Simulation summary

When barium yttrium iron oxide (BaYFe4O7) (space group P21) is calculated with r2SCAN+U, the opposite-spin valence band edge below the VBM is 0.08 eV and the E_CBM(opposite spin) − E_CBM is 0.20 eV.
When RbAgRhF6 (space group P312) is calculated with r2SCAN meta-GGA, the opposite-spin valence band edge below the VBM is 0.25 eV and the E_CBM(opposite spin) − E_CBM is 2.45 eV.
We ran r2SCAN+U+rVV10 on C2H9Cl2NNiO4 (space group P21) and found that its opposite-spin valence band edge below the VBM is 0.37 eV and its E_CBM(opposite spin) − E_CBM is 1.36 eV.
When nickel manganese oxide (NiMn4O8) (space group C2/m) is calculated with r2SCAN+U, the opposite-spin valence band edge below the VBM is 0.67 eV and the E_CBM(opposite spin) − E_CBM is 0.76 eV.
We ran r2SCAN+U on chromium zirconium oxide (CrZrO4) (space group P1) and found that its opposite-spin valence band edge below the VBM is 0.92 eV and its E_CBM(opposite spin) − E_CBM is 1.58 eV.
We ran r2SCAN+U on Ba8CoTi3Si8O32 (space group P4) and found that its opposite-spin valence band edge below the VBM is 0.07 eV and its E_CBM(opposite spin) − E_CBM is 2.51 eV.
When sodium europium molybdenum oxide (NaEuMo2O8) (space group I-4) is calculated with r2SCAN meta-GGA, the opposite-spin valence band edge below the VBM is 0.12 eV and the E_CBM(opposite spin) − E_CBM is 3.13 eV.
When RbPuTe2 (space group R-3m) is calculated with r2SCAN+rVV10, the opposite-spin valence band edge below the VBM is 1.09 eV and the E_CBM(opposite spin) − E_CBM is 1.21 eV.
We ran r2SCAN meta-GGA on sodium manganese chromium selenide (Na3MnCr3Se8) (space group R-3m) and found that its opposite-spin valence band edge below the VBM is 0.13 eV and its E_CBM(opposite spin) − E_CBM is 1.22 eV.
When FeSn3(PO4)6 (space group R3) is calculated with r2SCAN+U, the opposite-spin valence band edge below the VBM is 0.05 eV and the E_CBM(opposite spin) − E_CBM is 4.64 eV.
We ran r2SCAN meta-GGA on SnNbF6 (space group C2/m) and found that its opposite-spin valence band edge below the VBM is 2.82 eV and its E_CBM(opposite spin) − E_CBM is 0.41 eV.
We ran r2SCAN meta-GGA on potassium protactinium neptunium nitride (K4Pa3NpN8) (space group R-3m) and found that its opposite-spin valence band edge below the VBM is 0.80 eV and its E_CBM(opposite spin) − E_CBM is 0.37 eV.